Q: What does r2SCAN+rVV10 give for Cs3S4Se in C2/m?
A: The shear elastic modulus is 5 GPa and the tensile modulus is 14 GPa.

Task: estimate the r2SCAN+rVV10 result for Cs2O10Sr2Ta3 in I4/mmm.
Answer: shear elastic modulus 59 GPa and tensile modulus 147 GPa

Q: What does DFT-r2SCAN give for AlB12Be2Y in C2/c?
A: The shear elastic modulus is 182 GPa and the tensile modulus is 415 GPa.

Task: estimate the DFT-r2SCAN result for Ge2Na2OTi2 in I4/mmm.
Answer: shear elastic modulus 32 GPa and tensile modulus 81 GPa

Task: estimate the r2SCAN+rVV10 result for CoSe2Ta4 in I4/mmm.
Answer: shear elastic modulus 49.4 GPa and tensile modulus 125 GPa

Task: estimate the DFT-r2SCAN result for Ge16Hf15Mo in Cm.
Answer: shear elastic modulus 69 GPa and tensile modulus 177 GPa

Task: estimate the r2SCAN+U result for Ba16Cu7HfO48Te7Th in P4/mmm.
Answer: shear elastic modulus 65 GPa and tensile modulus 165 GPa

Q: What does DFT-r2SCAN give for AlCaCoO5Sr in P212121?
A: The shear elastic modulus is 56 GPa and the tensile modulus is 143 GPa.

Q: What does DFT-r2SCAN give for La2MgRe3 in P63/mmc?
A: The shear elastic modulus is 35 GPa and the tensile modulus is 96 GPa.

Task: estimate the DFT-r2SCAN result for Co3Cu2Hf3Sb3Sc2Sn2 in R3m.
Answer: shear elastic modulus 80 GPa and tensile modulus 197 GPa

Q: What does DFT-PBEsol give for BaPbZr6 in Cmcm?
A: The shear elastic modulus is 23 GPa and the tensile modulus is 61 GPa.

Task: estimate the DFT-r2SCAN result for AgBe3Ni8Si4 in Pm-3m.
Answer: shear elastic modulus 47.7 GPa and tensile modulus 133 GPa

Task: estimate the DFT-r2SCAN result for V6CN in P1.
Answer: shear elastic modulus 98 GPa and tensile modulus 257 GPa

Q: What does r2SCAN+rVV10 give for bismuth dioxide (BiO2) in C2/c?
A: The shear elastic modulus is 52 GPa and the tensile modulus is 132 GPa.

Task: estimate the DFT-r2SCAN result for Al3MnTiZr in P63mc.
Answer: shear elastic modulus 88 GPa and tensile modulus 210 GPa

Task: estimate the DFT-r2SCAN result for As2Ca3CdSe2Zn in R3m.
Answer: shear elastic modulus 34 GPa and tensile modulus 85 GPa

Q: What does DFT-r2SCAN give for N4NaTa3 in P63/mmc?
A: The shear elastic modulus is 94 GPa and the tensile modulus is 243 GPa.

Task: estimate the r2SCAN+rVV10 result for BLaN2 in R-3c.
Answer: shear elastic modulus 56 GPa and tensile modulus 148 GPa

Task: estimate the DFT-r2SCAN result for KSbO3-type potassium bismuthate.
Answer: shear elastic modulus 32 GPa and tensile modulus 82 GPa

Task: estimate the r2SCAN+rVV10 result for scheelite-type BaWO4 in I41/a.
Answer: shear elastic modulus 27 GPa and tensile modulus 71 GPa

Task: estimate the DFT-r2SCAN result for As5P3PdPt3 in R3.
Answer: shear elastic modulus 102 GPa and tensile modulus 252 GPa

Q: What does DFT-r2SCAN give for lanthanum chloromolybdate (LaMoO4Cl) in P21/c?
A: The shear elastic modulus is 32 GPa and the tensile modulus is 83 GPa.

Task: estimate the r2SCAN+rVV10 result for In2SbTe in P4/mmm.
Answer: shear elastic modulus 29 GPa and tensile modulus 75 GPa

Q: What does DFT-r2SCAN give for Ge2Si in Imma?
A: The shear elastic modulus is 60 GPa and the tensile modulus is 145 GPa.